DFT results

- surface reaction CH3OH_ads → CH3_ads + OH_ads over Ru(10-15): harmonic transition-state theory on RPBE//rev-vdW-DF2 (remark: a lower path, on which other bonds change too, may exist) 200 °C forward rate constant, log10(k/s⁻¹) 0.2, 300 °C forward rate constant, log10(k/s⁻¹) 2.4, 400 °C forward rate constant, log10(k/s⁻¹) 3.9, log10 of the backward rate constant in site⁻¹ s⁻¹ at 300 °C and unit coverages -9.6, log10 of the reaction probability per gas-surface collision at 300 °C -10.6